Relaxed structures from a DFT study of these cases:
- the reaction GaCl3* + NMe3(g) → GaCl3(NMe3)* at a top Ga atom (originally bonded to 3 O) on bare β-Ga2O3(010)
- the reaction GaCl3(NMe3)* + 3 H* (on O) → Ga vacancy holding 3 H + GaCl3(NMe3)(g) at a top Ga atom (originally bonded to 3 O) on bare β-Ga2O3(010)
- the reaction Ga* + 3 HCl(g) + NMe3(g) → Ga vacancy holding 3 H + GaCl3(NMe3)(g) at a top Ga atom (originally bonded to 3 O) on bare β-Ga2O3(010)
- the etch reaction 1/2 Ga2O3(s) + 3 HCl(g) + NMe3(g) → GaCl3(NMe3)(g) + 1.5 H2O(g) of bulk Ga2O3 (C2/m)
- a top Ga atom (originally bonded to 3 O) carrying 3 Cl (the surface has 3 H on its O atoms) on bare β-Ga2O3(010)
- a top Ga atom (originally bonded to 3 O) carrying 3 Cl and 1 NMe3 (the surface has 3 H on its O atoms) on bare β-Ga2O3(010)

They can include metastable forms and reference structures, such as a clean host or a free molecule. Learned potentials proposed many of the starting structures, and made any amorphous part.

A slab (C3Cl3Ga48H12NO72), relaxed in r2SCAN+rVV10 with the first 40 atoms held:
139
Lattice="11.595 0 0 -2.9132 11.8541 0 0 0 27.5" pbc="T T F"
O 1.456 0.069 6.014
O 7.253 0.069 6.014
O 1.499 3.641 6.036
O 7.296 3.641 6.036
O 4.134 3.983 6
O 9.931 3.983 6
O -1.263 7.878 6
O 4.535 7.878 6
O 1.372 8.219 6.035
O 7.17 8.219 6.035
O 1.416 11.791 6.014
O 7.213 11.791 6.014
Ga 1.415 1.8 6.404
Ga 7.213 1.8 6.404
Ga -0.049 4.481 6.366
Ga 5.748 4.481 6.366
Ga 2.92 7.38 6.366
Ga 8.718 7.38 6.366
Ga 1.456 10.06 6.404
Ga 7.253 10.06 6.404
Ga 4.34 0.983 7.488
Ga 10.137 0.983 7.488
Ga 3.006 4.064 7.471
Ga 8.803 4.064 7.471
Ga -0.135 7.796 7.471
Ga 5.663 7.796 7.471
Ga -1.469 10.877 7.488
Ga 4.329 10.877 7.488
O 0.099 5.854 7.574
O 5.896 5.854 7.574
O 2.772 6.006 7.574
O 8.57 6.006 7.574
O 0.068 2.008 7.723
O 5.866 2.008 7.723
O 2.818 2.07 7.684
O 8.616 2.07 7.684
O 0.053 9.79 7.684
O 5.85 9.79 7.684
O 2.803 9.852 7.722
O 8.6 9.852 7.722
O 4.195 4.077 9.041
O 9.989 4.097 9.035
O -1.344 7.787 9.035
O 4.48 7.789 9.049
O 4.289 0.021 9.122
O 10.107 0.017 9.125
O 1.568 3.873 9.102
O 7.354 3.875 9.134
O 1.291 7.991 9.112
O 7.116 7.997 9.15
O -1.415 11.832 9.109
O 4.349 11.825 9.117
Ga 1.337 1.886 9.239
Ga 0.022 4.908 9.181
Ga 5.809 4.922 9.178
Ga 8.637 6.928 9.193
Ga 2.857 6.96 9.174
Ga 1.535 9.974 9.186
Ga 7.145 1.877 9.279
Ga 7.328 9.975 9.293
Ga 2.993 4.029 10.512
Ga 8.817 3.999 10.515
Ga -0.171 7.797 10.492
Ga 5.659 7.878 10.545
O 2.782 2.071 10.646
O 8.619 2.073 10.609
O 0.065 9.781 10.638
O 5.86 9.784 10.622
Ga 4.322 1.032 10.664
Ga 10.126 1.004 10.679
O 0.147 1.865 10.725
O 0.066 5.929 10.684
O 2.857 5.944 10.671
O 8.612 5.924 10.713
O 5.874 5.97 10.674
O 2.718 9.952 10.713
Ga 4.335 10.811 10.655
Ga -1.477 10.89 10.672
O 5.948 1.85 10.777
O 8.526 10.013 10.815
O 1.525 3.928 12.05
O 4.264 3.992 11.997
O 10.045 4.024 12.036
O 7.264 3.815 12.137
O -1.337 7.867 12.057
O 4.477 7.889 12.102
O 1.466 7.981 12.102
Ga 1.391 9.949 12.066
O 1.607 0.02 12.231
Ga 5.794 4.93 12.194
O 1.395 11.832 12.243
O 4.458 11.825 12.234
O 10.008 0.027 12.322
Ga 1.263 1.948 12.32
Ga 0.005 4.973 12.304
Ga 2.948 6.864 12.28
Ga 8.709 6.898 12.3
O 7.243 8.054 12.279
Ga 6.921 1.864 12.482
H 5.397 11.689 12.501
Ga 7.672 9.989 12.576
Ga 8.738 4.033 13.34
Ga 2.953 4.116 13.338
Ga 0.026 7.752 13.345
Ga 5.685 7.91 13.492
Ga 4.142 1.114 13.734
Ga 10.133 1.275 13.728
O 0.071 2.136 13.7
O 8.56 2.244 13.717
O 2.767 2.346 13.68
O 6.021 6.011 13.706
O 0.317 9.575 13.652
Ga -1.092 10.805 13.749
O 2.989 5.839 13.766
O 8.527 5.786 13.783
O -0.005 6.028 13.786
O 5.718 1.9 13.86
H 7.023 5.908 13.904
O 6.184 9.693 13.899
O 8.947 9.966 13.923
O 2.871 0.089 14.876
H 2.325 0.845 15.149
H 8.23 8.193 15.271
Cl 4.427 8.008 15.435
Cl 10.095 0.254 15.737
Ga 5.875 10.046 15.666
H 6.917 7.143 15.92
C 7.726 7.827 16.167
H 8.909 10.123 16.507
H 8.447 7.301 16.797
Cl 4.318 11.009 16.818
N 7.181 8.994 16.912
C 8.336 9.802 17.373
H 5.606 7.895 17.789
H 7.983 10.669 17.926
H 8.956 9.18 18.024
C 6.435 8.522 18.105
H 6.05 9.382 18.648
H 7.113 7.949 18.743

A slab (C3Cl3Ga48H12NO72), relaxed in r2SCAN+rVV10 with the first 40 atoms held:
139
Lattice="11.595 0 0 -2.9132 11.8541 0 0 0 27.5" pbc="T T F"
O 1.456 0.069 6.014
O 7.253 0.069 6.014
O 1.499 3.641 6.036
O 7.296 3.641 6.036
O 4.134 3.983 6
O 9.931 3.983 6
O -1.263 7.878 6
O 4.535 7.878 6
O 1.372 8.219 6.035
O 7.17 8.219 6.035
O 1.416 11.791 6.014
O 7.213 11.791 6.014
Ga 1.415 1.8 6.404
Ga 7.213 1.8 6.404
Ga -0.049 4.481 6.366
Ga 5.748 4.481 6.366
Ga 2.92 7.38 6.366
Ga 8.718 7.38 6.366
Ga 1.456 10.06 6.404
Ga 7.253 10.06 6.404
Ga 4.34 0.983 7.488
Ga 10.137 0.983 7.488
Ga 3.006 4.064 7.471
Ga 8.803 4.064 7.471
Ga -0.135 7.796 7.471
Ga 5.663 7.796 7.471
Ga -1.469 10.877 7.488
Ga 4.329 10.877 7.488
O 0.099 5.854 7.574
O 5.896 5.854 7.574
O 2.772 6.006 7.574
O 8.57 6.006 7.574
O 0.068 2.008 7.723
O 5.866 2.008 7.723
O 2.818 2.07 7.684
O 8.616 2.07 7.684
O 0.053 9.79 7.684
O 5.85 9.79 7.684
O 2.803 9.852 7.722
O 8.6 9.852 7.722
O 4.2 4.08 9.035
O 9.988 4.096 9.037
O -1.349 7.787 9.033
O 4.474 7.788 9.045
O 4.287 0.021 9.122
O 10.111 0.019 9.125
O 1.573 3.874 9.1
O 7.354 3.877 9.137
O 1.288 7.988 9.114
O 7.113 7.997 9.148
O -1.416 11.829 9.11
O 4.352 11.827 9.117
Ga 1.34 1.883 9.236
Ga 0.021 4.904 9.18
Ga 5.814 4.927 9.181
Ga 8.633 6.925 9.197
Ga 2.852 6.958 9.176
Ga 1.534 9.973 9.186
Ga 7.146 1.879 9.28
Ga 7.329 9.977 9.291
Ga 3.002 4.024 10.501
Ga 8.822 4.003 10.526
Ga -0.184 7.79 10.493
Ga 5.652 7.886 10.537
O 2.784 2.066 10.642
O 8.616 2.075 10.61
O 0.066 9.772 10.641
O 5.866 9.79 10.619
Ga 4.327 1.03 10.666
Ga 10.126 1.013 10.675
O 0.15 1.87 10.719
O 0.069 5.924 10.683
O 2.865 5.943 10.678
O 8.611 5.926 10.718
O 5.873 5.979 10.679
O 2.718 9.958 10.708
Ga 4.337 10.815 10.657
Ga -1.474 10.882 10.67
O 5.954 1.847 10.781
O 8.528 10.003 10.815
O 1.532 3.932 12.046
O 4.279 3.971 11.976
O 10.043 4.006 12.043
O 7.27 3.826 12.141
O -1.337 7.848 12.064
O 4.455 7.948 12.081
O 1.479 7.978 12.11
Ga 1.398 9.941 12.065
O 1.608 0.013 12.229
Ga 5.813 4.929 12.19
O 1.397 11.824 12.242
O 4.463 11.826 12.238
O 10.02 0.043 12.319
Ga 1.264 1.937 12.31
Ga -0.008 4.962 12.303
Ga 2.96 6.88 12.272
Ga 8.697 6.874 12.334
O 7.229 8.038 12.293
Ga 6.933 1.87 12.486
H 5.398 11.685 12.509
Ga 7.682 10.002 12.571
Ga 2.956 4.081 13.302
Ga 0.026 7.743 13.344
Ga 8.725 4.07 13.369
Ga 5.691 7.962 13.465
Ga 4.153 1.1 13.735
Ga 10.135 1.305 13.716
O 0.08 2.153 13.691
O 2.77 2.324 13.674
O 8.558 2.262 13.719
O 5.704 6.017 13.717
O 0.323 9.568 13.651
Ga -1.083 10.798 13.747
O 3.116 5.809 13.762
O 8.605 5.803 13.802
O 0.117 6.019 13.778
O 5.721 1.902 13.859
O 6.192 9.735 13.882
O 8.956 9.959 13.914
H 4.74 5.904 13.99
O 2.882 0.077 14.878
H 2.337 0.831 15.156
H 8.23 8.197 15.197
Cl 4.353 8.119 15.386
Cl 10.165 0.26 15.724
Ga 5.91 10.095 15.654
H 6.89 7.145 15.774
C 7.702 7.808 16.067
H 8.923 10.07 16.486
H 8.4 7.238 16.686
Cl 4.384 11.064 16.841
N 7.175 8.958 16.853
C 8.342 9.734 17.341
H 5.585 7.853 17.695
H 8.001 10.591 17.918
C 6.421 8.46 18.03
H 8.95 9.084 17.975
H 7.091 7.859 18.65
H 6.045 9.307 18.601

A slab (C3Cl3Ga48H12NO72), relaxed in r2SCAN+rVV10 with the first 40 atoms held:
139
Lattice="11.595 0 0 -2.9132 11.8541 0 0 0 27.5" pbc="T T F"
O 1.456 0.069 6.014
O 7.253 0.069 6.014
O 1.499 3.641 6.036
O 7.296 3.641 6.036
O 4.134 3.983 6
O 9.931 3.983 6
O -1.263 7.878 6
O 4.535 7.878 6
O 1.372 8.219 6.035
O 7.17 8.219 6.035
O 1.416 11.791 6.014
O 7.213 11.791 6.014
Ga 1.415 1.8 6.404
Ga 7.213 1.8 6.404
Ga -0.049 4.481 6.366
Ga 5.748 4.481 6.366
Ga 2.92 7.38 6.366
Ga 8.718 7.38 6.366
Ga 1.456 10.06 6.404
Ga 7.253 10.06 6.404
Ga 4.34 0.983 7.488
Ga 10.137 0.983 7.488
Ga 3.006 4.064 7.471
Ga 8.803 4.064 7.471
Ga -0.135 7.796 7.471
Ga 5.663 7.796 7.471
Ga -1.469 10.877 7.488
Ga 4.329 10.877 7.488
O 0.099 5.854 7.574
O 5.896 5.854 7.574
O 2.772 6.006 7.574
O 8.57 6.006 7.574
O 0.068 2.008 7.723
O 5.866 2.008 7.723
O 2.818 2.07 7.684
O 8.616 2.07 7.684
O 0.053 9.79 7.684
O 5.85 9.79 7.684
O 2.803 9.852 7.722
O 8.6 9.852 7.722
O 4.201 4.082 9.034
O 9.987 4.097 9.037
O -1.351 7.79 9.033
O 4.471 7.788 9.041
O 4.29 0.017 9.119
O 10.111 0.019 9.127
O 1.572 3.875 9.098
O 7.353 3.878 9.134
O 1.286 7.987 9.116
O -1.413 11.825 9.114
O 4.352 11.826 9.116
Ga 1.345 1.882 9.236
Ga 0.02 4.904 9.18
Ga 5.813 4.928 9.181
Ga 8.631 6.927 9.196
Ga 2.849 6.955 9.177
O 7.112 8.001 9.151
Ga 1.536 9.971 9.185
Ga 7.148 1.879 9.277
Ga 7.331 9.979 9.296
Ga 3.002 4.02 10.501
Ga 8.815 4.007 10.523
Ga -0.187 7.788 10.492
Ga 5.643 7.888 10.532
O 2.79 2.063 10.628
O 8.615 2.075 10.61
O 5.865 9.789 10.619
Ga 4.331 1.028 10.662
Ga 10.127 1.014 10.676
O 0.157 1.858 10.721
O 0.069 5.923 10.685
O 2.869 5.94 10.677
O 8.607 5.932 10.715
O 5.872 5.983 10.679
O 0.066 9.771 10.65
O 2.722 9.95 10.706
Ga 4.337 10.816 10.657
Ga -1.469 10.889 10.68
O 5.955 1.85 10.776
O 8.531 10.015 10.828
O 1.537 3.931 12.037
O 4.28 3.966 11.977
O 10.032 4.014 12.033
O 7.272 3.836 12.129
O -1.335 7.847 12.066
O 4.458 7.943 12.084
O 1.487 7.975 12.115
Ga 1.403 9.938 12.065
O 1.62 0.021 12.248
Ga 5.809 4.929 12.19
O 1.408 11.822 12.236
O 4.461 11.828 12.238
O 10.02 0.047 12.324
Ga 1.254 1.941 12.324
Ga -0.008 4.945 12.303
Ga 2.964 6.867 12.277
Ga 8.699 6.871 12.334
O 7.244 8.049 12.31
Ga 6.935 1.879 12.476
H 5.398 11.688 12.507
Ga 7.695 10.012 12.588
Ga 2.955 4.058 13.304
Ga 0.03 7.721 13.337
Ga 8.722 4.074 13.366
Ga 5.699 7.961 13.463
O 2.75 2.291 13.643
Ga 4.157 1.122 13.73
Ga 10.123 1.318 13.713
O 0.036 2.214 13.661
O 8.543 2.268 13.715
O 5.707 6.017 13.718
O 0.321 9.54 13.667
O 5.722 1.93 13.847
O 3.119 5.79 13.763
O 8.606 5.806 13.806
O 0.118 6.001 13.778
Ga -1.062 10.819 13.757
O 6.193 9.739 13.882
O 8.966 10.002 13.943
H 4.743 5.901 13.992
O 0.167 11.834 14.886
H 8.215 8.224 15.224
H 0.701 11.138 15.292
Cl 4.351 8.118 15.383
Ga 5.887 10.122 15.642
Cl 10.118 0.284 15.729
H 6.873 7.176 15.801
C 7.68 7.843 16.094
H 8.887 10.119 16.498
H 8.374 7.282 16.725
Cl 4.307 11.083 16.777
N 7.144 9 16.865
C 8.307 9.782 17.354
H 5.55 7.9 17.705
H 7.962 10.64 17.926
C 6.382 8.512 18.041
H 8.915 9.136 17.993
H 6.001 9.364 18.601
H 7.049 7.919 18.673

A slab (C3Cl3Ga48H12NO72), relaxed in r2SCAN+rVV10 with the first 40 atoms held:
139
Lattice="11.595 0 0 -2.9132 11.8541 0 0 0 27.5" pbc="T T F"
O 1.456 0.069 6.014
O 7.253 0.069 6.014
O 1.499 3.641 6.036
O 7.296 3.641 6.036
O 4.134 3.983 6
O 9.931 3.983 6
O -1.263 7.878 6
O 4.535 7.878 6
O 1.372 8.219 6.035
O 7.17 8.219 6.035
O 1.416 11.791 6.014
O 7.213 11.791 6.014
Ga 1.415 1.8 6.404
Ga 7.213 1.8 6.404
Ga -0.049 4.481 6.366
Ga 5.748 4.481 6.366
Ga 2.92 7.38 6.366
Ga 8.718 7.38 6.366
Ga 1.456 10.06 6.404
Ga 7.253 10.06 6.404
Ga 4.34 0.983 7.488
Ga 10.137 0.983 7.488
Ga 3.006 4.064 7.471
Ga 8.803 4.064 7.471
Ga -0.135 7.796 7.471
Ga 5.663 7.796 7.471
Ga -1.469 10.877 7.488
Ga 4.329 10.877 7.488
O 0.099 5.854 7.574
O 5.896 5.854 7.574
O 2.772 6.006 7.574
O 8.57 6.006 7.574
O 0.068 2.008 7.723
O 5.866 2.008 7.723
O 2.818 2.07 7.684
O 8.616 2.07 7.684
O 0.053 9.79 7.684
O 5.85 9.79 7.684
O 2.803 9.852 7.722
O 8.6 9.852 7.722
O 4.174 4.106 9.05
O 9.983 4.088 9.03
O -1.335 7.787 9.038
O 4.304 0.005 9.106
O 10.097 0.01 9.115
O 1.55 3.876 9.114
O 7.345 3.877 9.106
O 4.478 7.797 9.087
O 1.292 7.991 9.127
O 7.097 7.995 9.148
O -1.406 11.839 9.117
O 4.361 11.796 9.129
Ga 0.005 4.914 9.176
Ga 5.802 4.925 9.183
Ga 2.85 6.949 9.197
Ga 8.642 6.946 9.181
Ga 1.545 9.96 9.204
Ga 7.326 9.97 9.216
Ga 1.338 1.887 9.26
Ga 7.146 1.865 9.26
Ga 2.962 4.026 10.524
Ga 8.788 3.997 10.497
Ga -0.183 7.812 10.529
Ga 4.321 1.041 10.629
O 2.783 2.063 10.611
O 8.608 2.062 10.581
Ga 5.652 7.849 10.589
O 0.06 9.788 10.638
Ga 10.111 1.014 10.664
O 5.946 1.859 10.736
O 0.068 5.948 10.661
O 5.845 5.946 10.708
O 8.585 5.922 10.681
O 2.848 5.97 10.725
O 5.907 9.783 10.702
O 2.705 9.916 10.749
O 8.612 9.976 10.657
Ga 4.31 10.785 10.669
Ga -1.425 10.949 10.716
O 0.153 1.811 10.765
O 4.212 3.948 11.994
O 10.06 4.017 11.984
O 7.291 3.799 12.051
O 1.48 3.895 12.066
O -1.387 7.843 12.057
Ga 1.311 9.959 12.115
Ga 5.767 4.823 12.186
O 4.513 7.886 12.245
O 1.408 8.015 12.221
O 7.214 8.046 12.215
Ga 7.615 9.969 12.2
O 4.42 11.804 12.236
O 1.381 11.853 12.197
Ga 0 5.002 12.27
Ga 8.698 6.842 12.286
Ga 2.9 6.915 12.342
O 7.019 11.804 12.25
Ga 1.175 1.923 12.432
Ga 6.929 1.86 12.432
O -1.375 11.841 12.351
H 5.378 11.713 12.455
Ga 8.768 3.963 13.29
Ga 2.908 4.125 13.347
Ga 5.827 7.686 13.527
Ga -0.166 7.774 13.504
O 8.539 2.194 13.638
O 0.128 9.623 13.618
Ga 4.148 1.182 13.662
O 2.701 2.35 13.691
O 8.479 5.703 13.728
O 6.006 5.83 13.745
O 0.053 6.004 13.749
O 8.662 10.018 13.742
Ga 10.023 1.079 13.819
O -0.052 1.963 13.789
O 5.694 2.032 13.758
O 3.051 5.842 13.796
H 7.028 5.737 13.925
Ga -1.198 10.882 13.985
O 3.222 0.051 14.845
O 6.363 8.66 14.887
Cl -1.746 7.815 15.442
Ga 7.995 9.327 15.385
Cl 6.357 11.671 15.445
H 2.834 0.613 15.526
Cl -2.064 11.084 16.204
H 6.353 7.184 16.696
H 8.041 6.755 17.05
H 5.544 9.404 17.141
C 7.181 7.332 17.383
N 7.532 8.776 17.411
C 6.345 9.533 17.865
H 6.597 10.588 17.944
H -2.074 8.467 18.036
H 6.896 7.019 18.391
C 8.624 8.97 18.388
H 8.828 10.03 18.505
H 6.032 9.158 18.844
H 8.317 8.549 19.351

A slab (C3Cl3Ga48H12NO72), relaxed in r2SCAN+rVV10 with the first 40 atoms held:
139
Lattice="11.595 0 0 -2.9132 11.8541 0 0 0 27.5" pbc="T T F"
O 1.456 0.069 6.014
O 7.253 0.069 6.014
O 1.499 3.641 6.036
O 7.296 3.641 6.036
O 4.134 3.983 6
O 9.931 3.983 6
O -1.263 7.878 6
O 4.535 7.878 6
O 1.372 8.219 6.035
O 7.17 8.219 6.035
O 1.416 11.791 6.014
O 7.213 11.791 6.014
Ga 1.415 1.8 6.404
Ga 7.213 1.8 6.404
Ga -0.049 4.481 6.366
Ga 5.748 4.481 6.366
Ga 2.92 7.38 6.366
Ga 8.718 7.38 6.366
Ga 1.456 10.06 6.404
Ga 7.253 10.06 6.404
Ga 4.34 0.983 7.488
Ga 10.137 0.983 7.488
Ga 3.006 4.064 7.471
Ga 8.803 4.064 7.471
Ga -0.135 7.796 7.471
Ga 5.663 7.796 7.471
Ga -1.469 10.877 7.488
Ga 4.329 10.877 7.488
O 0.099 5.854 7.574
O 5.896 5.854 7.574
O 2.772 6.006 7.574
O 8.57 6.006 7.574
O 0.068 2.008 7.723
O 5.866 2.008 7.723
O 2.818 2.07 7.684
O 8.616 2.07 7.684
O 0.053 9.79 7.684
O 5.85 9.79 7.684
O 2.803 9.852 7.722
O 8.6 9.852 7.722
O 4.194 4.077 9.041
O 9.99 4.094 9.034
O -1.345 7.785 9.033
O 4.289 0.017 9.117
O 10.104 0.017 9.124
O 1.571 3.874 9.101
O 7.355 3.876 9.131
O 4.486 7.79 9.062
O 1.293 7.989 9.114
O -1.413 11.832 9.111
O 4.348 11.824 9.117
Ga 1.339 1.885 9.237
Ga 0.023 4.906 9.179
Ga 5.809 4.921 9.175
Ga 8.635 6.927 9.196
Ga 2.862 6.961 9.177
O 7.117 7.997 9.155
Ga 1.534 9.97 9.185
Ga 7.149 1.877 9.272
Ga 7.329 9.973 9.294
Ga 2.994 4.034 10.515
Ga 8.82 3.999 10.516
Ga -0.175 7.794 10.49
O 2.784 2.071 10.645
O 8.617 2.069 10.609
Ga 5.667 7.876 10.57
O 0.061 9.781 10.636
O 5.862 9.783 10.63
Ga 4.32 1.032 10.651
Ga 10.13 1.006 10.675
O 0.15 1.866 10.72
O 0.071 5.928 10.68
O 8.617 5.924 10.716
O 2.868 5.951 10.678
O 5.875 5.966 10.67
O 2.717 9.95 10.715
Ga 4.335 10.805 10.651
Ga -1.483 10.895 10.68
O 5.943 1.856 10.764
O 8.52 10.019 10.815
O 1.536 3.936 12.045
O 4.268 3.984 12.001
O 10.056 4.009 12.028
O 7.282 3.797 12.128
O -1.331 7.863 12.055
O 1.473 7.986 12.115
Ga 1.378 9.947 12.06
O 1.623 0.029 12.237
Ga 5.808 4.911 12.177
O 4.499 7.887 12.153
O 1.407 11.833 12.231
O 4.479 11.831 12.225
O 10.001 0.035 12.32
Ga 1.268 1.955 12.313
Ga 0.008 4.972 12.301
Ga 2.96 6.875 12.287
Ga 8.715 6.895 12.313
O 7.243 8.045 12.279
Ga 6.929 1.869 12.449
H 5.438 11.722 12.452
Ga 7.653 9.984 12.577
Ga 8.757 4.024 13.342
Ga 2.956 4.137 13.341
Ga 0.02 7.753 13.351
Ga 5.735 7.872 13.537
Ga 4.128 1.133 13.699
Ga 10.152 1.273 13.736
O 0.075 2.158 13.686
O 8.567 2.237 13.739
O 2.769 2.366 13.689
O 6.044 5.962 13.682
O 0.319 9.58 13.66
O 8.55 5.771 13.778
O 3.002 5.855 13.778
O 0.013 6.025 13.78
Ga -1.109 10.801 13.761
O 5.74 1.855 13.853
H 7.035 5.862 13.917
O 6.157 9.692 13.909
O 8.94 9.958 13.889
H 3.485 11.047 14.266
O 2.885 0.093 14.865
H 3.062 9.508 15.078
H 2.34 0.837 15.171
C 3.163 10.583 15.2
H 7.41 0.987 15.52
H 2.2 10.993 15.518
Cl 4.833 7.773 15.645
Cl 10.179 0.227 15.722
Ga 5.989 10.013 15.707
N 4.175 10.868 16.252
C 7.147 0.487 16.449
H 6.156 0.83 16.757
H 7.874 0.718 17.224
H 3.624 9.187 17.419
Cl 7.085 9.403 17.47
C 3.727 10.262 17.534
H 2.763 10.697 17.807
H 4.464 10.474 18.306

A molecule (C3Cl3GaH9N), relaxed in r2SCAN+rVV10:
17
C3Cl3GaH9N
Ga -1.701 -0.04 -0.817
Cl -1.232 0.021 -2.918
Cl -2.531 -1.902 -0.121
Cl -2.653 1.729 -0.042
N 0.15 0.004 0.072
C 0.93 -1.172 -0.375
C -0.018 -0.034 1.542
C 0.847 1.248 -0.322
H 0.399 -2.079 -0.091
H 1.917 -1.157 0.094
H 1.034 -1.139 -1.458
H 0.964 -0.01 2.023
H -0.604 0.827 1.855
H -0.542 -0.948 1.816
H 0.95 1.269 -1.405
H 0.257 2.103 0.001
H 1.834 1.279 0.146
